DFT results

At the RPBE level, Co substituting for Ru at the coincidence interface of RuAl(110) with Ti-terminated TiN(111) (one solute atom per 1.64 nm², matched at 13:21 surface cells, rotated by 11.3°, TiN strained by 1.7% and -1.2%) (remark: not checked against measurements; an idealized interface, with no sites tried inside the TiN) shows a solute binding energy at the most stable site relative to a substitutional site in bulk RuAl, negative if bound of -0.07 eV. According to r2SCAN, P_Ru substitutional defect at the coincidence-site interface of RuAl(110) and cubic (3C) SiC(111) with Si termination (Ru-site substitutional solute 3.2 Å off the interface plane, 1 solute per 1.64 nm², 13:20 surface-cell ratio, 16.1° in-plane rotation, SiC under 0.8% and -1.3% strain) (remark: not checked against measurements; an idealized interface, with no sites tried inside the SiC; the host has moments that may be an artifact) has a ΔE_seg from a substitutional site in bulk RuAl (negative = attractive) of -0.54 eV. According to r2SCAN, Co in place of Ru at the RuAl(110) / TaN(0001) (WC-type, Ta-terminated) coincidence interface (area per solute 1.51 nm², supercell with 6:10 surface cells, rotation angle 24.7°, in-plane strains in TaN of 1.6% and -0.5%) (remark: not checked against measurements; an idealized interface, with no sites tried inside the TaN) has a solute binding energy at the most stable site relative to a substitutional site in bulk RuAl, negative if bound of -0.04 eV. At the r2SCAN level, Si substituting for Ru at the Σ5 (210)[001] symmetric tilt grain boundary in CsCl-type RuAl (substituting on the most compressed Ru site, one solute atom per 1.19 nm²) (remark: not checked against measurements) shows a ΔE_seg from a substitutional site in bulk RuAl (negative = attractive) of 0.41 eV. At the r2SCAN level, Cu substitution for Ru at the coincidence-lattice interface between RuAl(110) and O-terminated α-quartz SiO2(0001) (area per solute 1.26 nm², supercell with 10:6 surface cells, rotation angle 0°, in-plane strains in SiO2 of 1.1% and -1%) (remark: not checked against measurements; an idealized interface, with no sites tried inside the SiO2; the partner has distorted; may not be fully relaxed; the host has moments that may be an artifact; the interface was relaxed in a higher electronic state) shows a solute binding energy at the most stable site relative to a substitutional site in bulk RuAl, negative if bound of -1.05 eV.